Simulation summary

compound	symmetry	case	theory	remark	formation energy [eV]
monoclinic Al3 In2 N6 Sc1	Cm	neutral Al$_{In}$ center (site 2 of 2), 36-atom cell, chemical potentials of the pure elements	SevenNet-l3i5 (machine-learned potential)	-	-3.1
Cl3 Li1 Zn1	-	neutral V$_{Cl}$ center (4-fold site) in a sheet, 40-atom cell, chemical potentials of the pure elements	r2SCAN+rVV10	-	4.1
monoclinic Hf1 S6 Se2 Sn3	Pm	neutral V$_{Sn}$ center (next to 6 S), 24-atom cell, chemical potentials of the pure elements	HSE06+D3(BJ)	doubtful: it includes the strain energy of another functional's geometry	4.0
tetragonal Mo5 Ta3	P4/mmm	neutral V$_{Mo}$ center (next to 2 Mo and 6 Ta), 32-atom supercell, Ta-rich conditions	PBEsol	-	3.4
cubic In1 La7	Fm$\bar{3}$m	neutral V$_{In}$ center, 32-atom supercell, La-rich conditions	PBEsol	doubtful	1.0
trigonal Cu1 O6 Sr1 Te1	P312	neutral V$_{O}$ center, 27-atom cell, chemical potentials of the pure elements	HSE06	doubtful: it includes the strain energy of another functional's geometry	-1.9
Co3Pt4Ni	I4/mmm	neutral Co vacancy (next to 4 Ni and 8 Pt), 32-atom cell, from the pure elements	SOGGA	doubtful: it includes the strain energy of another functional's geometry	1.6
tetragonal Ge2 Ru2 Sc1	I4/mmm	neutral Ru$_{Sc}$ center, 25-atom cell, chemical potentials of the pure elements	PBEsol	-	4.2